Calculated properties

r2SCAN + SOC predicts that Cd4Te3Se (P-43m) (remark: The undoped crystal's own electrons and holes change the coefficient by 10 μV/K or more up to 10¹⁸ per cm³ at 900 K, and the second set's often at heavier doping and lower temperature too. Those values hang on the gap, and on giving electrons and holes the same relaxation time. r2SCAN usually makes a gap too narrow. HSE06 gives these bands a gap of 1.17 eV) has a S_undoped(600 K) with DOS scattering of -689 μV/K and a S_undoped(900 K) with DOS scattering of -455 μV/K.
r2SCAN+rVV10 predicts that cesium lutetium selenide (CsLuSe2) (R-3m) has a cesium phonon band centre of 64 1/cm, a lutetium phonon band centre of 98 1/cm and a selenium phonon band centre of 136 1/cm.